Computed values

formula	space group	case	method	work function Φ [eV]
Sc6SiSe5	#12	(131) surface	DFT (r2SCAN)	3.1